Calculated properties

| formula | space group | theory | remark | formation energy [eV/atom] |
|---|---|---|---|---|
| Mo1 Se1 Te1 | P-6m2 | DFT (LDA) | - | -0.50 |
| MoCu3 intermetallic | P-6m2 | DFT-PBE | - | 0.20 |
| Sc4AlN5 | R-3m | WC | doubtful: it includes the strain energy of another functional's geometry | -2.15 |
| As1 F1 V1 | P3m1 | PBE+D3(BJ) | - | -1.10 |
| SnSiO4 | I41md | DFT-PBE | doubtful: it includes the strain energy of another functional's geometry | -1.83 |
| zirconium tungsten telluride ZrWTe8 | P422 | PET-OMat-S (machine-learned potential) | - | -0.28 |
| ScGaO3 | R32 | MACE-MPA-0 (machine-learned potential) | - | -2.79 |
| lanthanum vanadium selenide LaVSe4 | P2/m | PET-OMat-S (machine-learned potential) | doubtful: it includes the strain energy of another functional's geometry | -0.95 |